{"compound": "Ca5Sn3", "space_group": "I4/mcm", "method": "r²SCAN", "CIELAB lightness L*": 79, "a*": -4, "yellowness (b*)": 3, "CIELAB chroma C*": 5}